Computed values

[r2SCAN+U] CuNi4O8 (C2/m, No. 12): theoretical specific capacity for lithium insertion = 62 mAh/g, average lithium insertion voltage = 4.28 V
[r2SCAN+U] CaMnF5 (C2/c, No. 15): theoretical specific capacity for lithium insertion = 69 mAh/g, average lithium insertion voltage = 3.51 V
[derived from the filling of voids (a learned potential's choice of filling)] MgMn2Cr2O8 (Imm2), element: Li: theoretical specific capacity for lithium insertion = 72 mAh/g
[r2SCAN+U] BiFeF6 (R-3): theoretical specific capacity for lithium insertion = 69 mAh/g, average lithium insertion voltage = 3.26 V
[r2SCAN+U] KGe2V3O9 (Cmcm): theoretical specific capacity for lithium insertion = 55 mAh/g, average lithium insertion voltage = 0.74 V, largest linear strain of the host on filling with lithium = 3.5 %
[derived from the filling of voids (a learned potential's choice of filling)] PbMoF6 (R-3, No. 148), element: Li: theoretical specific capacity for lithium insertion = 63 mAh/g
[derived from the filling of voids (a learned potential's choice of filling)] MnF3 (manganese(III) fluoride) (C2221, No. 20), element: Li: theoretical specific capacity for lithium insertion = 116 mAh/g
[r2SCAN+U] GdMnO4 (I41/amd, No. 141): theoretical specific capacity for lithium insertion = 95 mAh/g, average lithium insertion voltage = 2.90 V